| Formula | Symmetry | Case | Theory | Remark | Result |
|---|---|---|---|---|---|
| 4H-carborundum | - | Cd at the Si position, hexagonal Si position in the 4H lattice, charge q = +1, 3 unpaired e⁻, free-carrier scattering omitted, defects at 1E20/cm3, directional avg. | HSE06 (partly with r2SCAN force constants) + T-matrix and Boltzmann transport | the same calculation in r2SCAN missed its lab check on dopants that give free carriers; the defect's scattering is probably a little low; leaves out scattering by the defect's spin or reorientation; from a small supercell, whose images affect the defect strongly | LTC at 300 K with the defect modelled solely by changes in interatomic force constants 236 W/m·K |
| α-Ga2O3 | R-3c | W on Ga's site, charge +3, no free-carrier scattering, 1e20 defects/cm³, averaged over directions | HSE06 (partly with r2SCAN force constants) + T-matrix and Boltzmann transport | the same calculation in r2SCAN missed its lab check on dopants that give free carriers | lattice thermal conductivity at 300 K with defect scattering from the mass difference only 12.8 W/m·K |
| bixbyite diindium trioxide | - | Zn at the In position, In site of C2 symmetry, q = 0, 1 unpaired e⁻, n$_d$ = 1×10²⁰ cm⁻³ | HSE06 (partly with r2SCAN force constants) + T-matrix and Boltzmann transport | the same calculation in r2SCAN missed its lab check; leaves out scattering by the defect's spin or reorientation; the change in the bonds probably reaches beyond the atoms calculated | lattice thermal conductivity at 300 K with defect scattering from the mass difference only 12.5 W/m·K; LTC at 300 K with the defect modelled solely by changes in interatomic force constants 10.2 W/m·K |
| ZnInGaO$_4$ (IGZO) | No. 160 | W at the Ga position, ordered model, q = +3, n$_{def}$ = 1×10²⁰ cm⁻³, without phonon-carrier scattering | PBEsol (partly with r2SCAN force constants) + T-matrix and Boltzmann transport | the same calculation in r2SCAN missed its lab check on dopants that give free carriers; the defect's scattering is probably a little low; the real, disordered material conducts heat much less well | c-axis lattice thermal conductivity κ$_L$ at 300 K 13.5 W/m·K |